Calculated properties

At the r2SCAN+rVV10 level, a surface Hf atom (bonded to 5 O, and to O of the adsorbate; 1.7 Å below the adsorbate-free surface's top heavy atom) beside intact adsorbed MeOH on HfO2 (amorphous, bare surface) (coverage 0.84 per nm²) (remark: one small patch, and a learned potential made the glass; at best metastable, as a reacted form is lower) shows a Hf-O bond length (min) of 2.01 Å, a max. Hf-O bond distance of 2.22 Å and an interatomic distance of the Hf-O bond (substrate to adsorbate) of 2.20 Å.
According to r2SCAN with HSE06 band edges, a Cr interstitial defect in ordered In0.5Al0.5P (P-4m2) (remark: a lower state may be missing; a further charge may be stable) has a lowest stable charge state of 0.00 e.
According to HSE06 on r2SCAN+rVV10 geometries, monoclinic (P21/c) HfO2 with N on 3.12% of the anion sites and H on 3.12% of the anion sites (stress-free, Hf32O60N2H2 cell) (remark: not checked against measurements) has a highest occupied level relative to that of the polar Pca2_1 phase, aligned at the anions of 0.02 eV and a CBM position referenced to the CBM of the polar Pca21 phase, using anion alignment of -0.21 eV.
At the r2SCAN with semicore states level, an O atom (bonded to 1 Ga and 2 Zn at 1.86 to 2.00 Å) in amorphous Ga-Zn oxide (Ga:Zn = 1:2) (defect-free, quenched sample 6) (remark: such values missed their lab check; a learned potential made the glass) shows a C_Q (e²qQ/h) of ¹⁷O of 5.00 MHz.
At the optB88-vdW//rev-vdW-DF2 level, CH3OH adsorbed on Mo(110) precovered with 6.2 I per nm² (1.12 nm² cell) (remark: the same calculation in rev-vdW-DF2 missed its lab check on clean surfaces) shows an adsorption energy, with more negative values meaning stronger binding of -0.58 eV and a ΔΔE_ads vs. clean surface (positive = weaker binding) of 0.29 eV.
At the PBEsol ΔSCF on r2SCAN+rVV10 geometries level, a Ta atom (bonded to 5 Cl, and to O of the surface) of intact adsorbed TaCl5 on clean monoclinic ZrO2(-111) surface (coverage 0.75 per nm²) (remark: not checked against measurements; less sure for a transition metal in a compound) shows a Ta 4f7/2 BE shift from Ta with 5 bonded Cl neighbors in TaCl5 vapor of -1.94 eV.
At the rev-vdW-DF2 level, the reaction SiH2I2* → SiHI2* + H* on Si-terminated IrSi(011) (axes b < a < c) precovered with 7.6 Si per nm² (1.57 nm² cell) (remark: not checked against measurements) shows a surface reaction energy ΔE, each adsorbate in its own cell of -2.26 eV.
According to HSE06, a N3≡Ga• dangling bond near the HfO2/GaN(0001) interface (0.7 Å into the GaN from interface 1, the Ga face, (0001), of GaN against HfO2, total charge 0, reaction: Ga• + H2O → Ga-OH + H) (remark: one path at one site in one model; the end was held apart, and is no minimum; the released atom ends up bonded, not free; not checked against measurements) has a final-state energy on the reaction path, measured from the unreacted neutral dangling bond and isolated H2O of 0.59 eV.
At the HSE06 level, a H interstitial defect complexed with substitutional B on the C site in 3C-SiC (F-43m) (3C polytype, charge +1, spin 1/2, about C2v symmetry, nucleus: C with 4 Si at 1.87 to 1.89 Å, 3.12 Å from the atom with the most spin, mean of 4 alike) (remark: probably depends on the cell's size) shows an A_iso(¹³C) of 2.02 MHz, a dipolar ¹³C hyperfine coupling constant T (A∥ = a_iso + 2T) of 2.95 MHz, a net spin within the atom's Voronoi cell of 0.025 electrons, a s-orbital spin population in the atom's PAW sphere of 0.001 electrons and a local p-channel spin population (PAW-sphere projection) of 0.015 electrons.
At the HSE06 level, substitutional W on the Al site in alpha-Al2O3 (net spin 3 μB at charge 0 and 2 μB at charge -1) (remark: a lower electronic state was found; a lower state was found; such values missed their lab check) shows a spectral width of the emission at T = 0 K (h⁺ capture, initial q = -1) of 0.70 eV.
At the r2SCAN level, an O atom (bonded to 2 In, 1 Ga and 1 Zn; to 1 In, 1 Ga and 1 Zn without the defect; 2.97 Å from the defect) at an O vacancy holding one H (charge -1; as H on metal; the missing O was bonded to 1 In, 1 Ga and 1 Zn; nearest metals Ga at 1.8 Å, Zn at 2.5 Å, In at 2.6 Å, Zn at 3.0 Å and In at 3.5 Å) in a-In–Ga–Zn–O with cation ratio In:Ga:Zn = 4:2:3 (remark: not checked against measurements; a learned potential made the glass; it may ionize in a larger cell; metals trap two of the electrons, and in HSE06 such forms are almost never as stable as charge +1; without the cell's charged background, about 0.2 eV higher per unit of positive charge; with the core hole its sign may differ) shows an initial-state O 1s core-level binding energy shift relative to the O average in the defect-free film of 0.06 eV and an initial-state ΔBE(O 1s) vs. the same atom without the defect of 0.15 eV.
According to r2SCAN, the Ge–vacancy pair moving on the Sc sublattice in cubic Sc2O3 (Ia-3) (path: the lowest for long-range travel, charge -2) (remark: a rival form or path lies close; not checked against measurements) has a lowest principal component of the activation elastic dipole tensor, transition state minus the orientation average of the ground state (positive if the crystal expands) of -11.7 eV, a middle eigenvalue of ΔP = P_saddle − ⟨P_ground state⟩, with ⟨ ⟩ the average over orientations (positive for lattice expansion) of -3.4 eV and a highest principal value of the activation elastic dipole tensor (saddle point minus orientation-averaged ground state, positive for expansion) of 6.9 eV.
According to LAK on r2SCAN geometries, an O atom (bonded to 3 In and 1 Ga at 1.92 to 2.38 Å) in a-In–Ga–Zn–O with cation ratio In:Ga:Zn = 1:2:1 (defect-free, quenched sample 8) (remark: such values missed their lab check; a learned potential made the glass) has a C_Q (e²qQ/h) of ¹⁷O of 1.42 MHz.
According to HSE06//r2SCAN+rVV10, the reaction HBr(g) → HBr(surface, split or whole) on initially bare rutile TiO2(110) surface at HBr coverage of 3.5 nm⁻² (1.15 nm² cell) (remark: not checked against measurements; a rebuilt layer, which a real surface needn't reach; sensitive to the slab's thickness) has an interval-averaged reaction energy (coverage from 2.6/nm² to the current coverage) of -0.79 eV.
According to ωB97M-V/C-PCM//B3LYP-D4, the cleavage of the Si–Si bond in the Si cluster model SiH2F-SiH3 by aqueous NH2O⁻ (3 further explicit waters, etchant at 1 mol/L, associative path) (remark: this method missed its lab check; no saddle was found, so a constrained structure stands in for it) has a relative Gibbs energy of TS1 (Si-O formation, 25 °C, separated reactants taken as zero) of 27.6 kJ mol⁻¹.
According to r2SCAN+rVV10, a shorted capacitor of tetragonal (P4mm) PbTiO3 (001) between Cr(001) electrodes (16 cation planes thick, ending in TiO2 below and PbO above, bcc Cr strained to fit the film, abrupt single-domain model, polarized away from the top interface, at the interface that the polarization points away from) (remark: not checked against measurements) has a height of the first electrode layer above the film's outermost cations of 2.49 Å, a first-layer buckling of the electrode of 0.40 Å, a σ_Bader (electrode half next to the interface) of 3.24 e/nm², a mean Bader charge on the outermost oxygen atoms of the film of -1.16 e and a Δz_max of the film's O beyond its outermost cations of 0.58 Å.
At the harmonic transition-state theory on optB88-vdW//rev-vdW-DF2 level, the reaction Co(acac)2* + H* → Co(acac)* + Hacac* on Si-terminated CoSi2(111) precovered with 8.1 H per nm² (1.49 nm² cell, Hacac: acetylacetone (enol), acac: acetylacetonate) (remark: the same calculation in rev-vdW-DF2 missed its lab check on clean surfaces' barriers; the layer has a lower arrangement that the search missed; the barrier may be too high, as the path starts above the reactants' lowest state; DFT didn't follow the whole path; may be too fast, as any rise to the separated fragments isn't counted) shows a log10 of the forward rate coefficient in s⁻¹ per surface site at 200 °C, for unit coverages of the reactants of 0.9, a log10 of the forward rate coefficient in s⁻¹ per surface site at 300 °C, for unit coverages of the reactants of 3.3 and a log10 of the forward rate coefficient in s⁻¹ per surface site at 400 °C, for unit coverages of the reactants of 5.0.
According to r2SCAN, Au migration by the vacancy mechanism in RhAl (Pm-3m) (on Al's site, paired with a vacancy of Al) (remark: this method missed its lab check) has an activation energy for diffusion with a frozen-in vacancy concentration of 2.76 eV.
At the r2SCAN+rVV10//rev-vdW-DF2 level, the reaction Ni(CH2CHCH2)(Cp)* + O* → Ni(CH2CHCH2)* + cyclo[CH(O)CHCHCHCH]* on Ni(111) (remark: this method puts whole depositions too far uphill) shows a surface reaction energy ΔE, each adsorbate in its own cell of -0.42 eV.
At the r2SCAN + T-matrix and Boltzmann transport level, a Co interstitial defect in zincblende GaAs (charge +1, 2 unpaired electrons, no free-carrier scattering, 1e20 defects/cm³) (remark: this method missed its lab check on dopants that give free carriers; the defect's scattering is probably a little low; leaves out scattering by the defect's spin or reorientation) shows a kL (T = 200 K) of 45.1 W/(m K), a kL (T = 400 K) of 23.9 W/(m K) and a kL (T = 600 K) of 16.0 W/(m K).
At the ωB97X-D3(BJ) level, the transition state of the gas-phase oxygen transfer Ru(CH3)Cp(CO) + N2O → RuO(CH3)Cp(CO) + N2 (triplet path, step 1 of 2) shows a modulus of the imaginary frequency ω‡ of 329 cm-1, an internuclear distance R(Ru–N) of the additional bond between the two reactant fragments of 2.39 Å, a Mayer bond order for the additional inter-reactant Ru-N bond of 0.39, a Σq_Hirshfeld (atoms of reactant 1) of 0.40 e and a total spin population on the atoms of the first reactant of 1.02.
At the CCSD(T)//PBE0-D3(BJ) level, the gas-phase reaction NiI2 + H2 → NiHI + HI (remark: not checked against measurements; the program warned about an electronic state; a large T1 diagnostic) shows a ΔH(298 K) of reaction of 157.9 kJ mol⁻¹.
According to r2SCAN, a vacant oxygen site near the boundary between the Al2O3 overlayer and arsenic-terminated GaAs(001) (2.2 Å into the amorphous Al2O3 from interface 1, the upper As-terminated (001) face of GaAs against Al2O3, at a site bonded to 4 Al) (remark: one site in one model; a nearby site is lower; a lower state of another sort isn't counted; includes a wider rearrangement of the stack; not converged with the cell's size; a lower structure may be missing; the same calculation in HSE06 missed its lab check) has an effective correlation energy U_eff at charge state +1 of 0.04 eV.
At the PBEsol ΔSCF on HSE06 geometries level, an O atom (bonded to 1 In at 2.07 Å, 1 Hf at 2.07 Å and 2 Zn at 2.18 to 2.25 Å; bonded to the added Hf; 2.5 Å into the amorphous InGaZnO4 from the interface) at Hf on Ga's site with added H (charge +2; 2.3 Å into the amorphous InGaZnO4 from the interface) in a stack of a-HfO2-coated a-InGaZnO4 (remark: atoms' shifts narrowly missed their lab check; one small model of the interface; includes a wider rearrangement of the stack) shows an O 1s core-level shift relative to the same atom in the defect-free structure of 0.73 eV, an O 1s chemical shift due to initial-state effects, relative to the same atom in the defect-free system of 0.88 eV and a final-state (screening) contribution to the O 1s binding energy shift relative to the same atom in the defect-free structure of -0.15 eV.